DFT results

## O dangling bond (backed by one Ge) with added H near the interface of GeO2 on Ge(110), 1.6 Å into the a-GeO2 from interface 1
HSE results
remark: one site in one model; the defect moves or rebonds away from this site; its rebonding leaves an atom further out short of a bond; a lower structure may be missing; not checked against measurements
E_bind(H) referenced to H interstitial 5.6 Å deep in a-GeO2, EF = EV of Ge, positive for binding: 1.51 eV
energy gained by binding H, relative to interstitial H 5.6 Å into a-GeO2, for EF at the centre of the Ge gap: 1.84 eV